Calculated properties

Within GFN1-xTB (tight binding), wurtzite silicon carbide (started as wurtzite) is found to have a total energy with respect to the P3m1 structure of 28.68 meV atom⁻¹.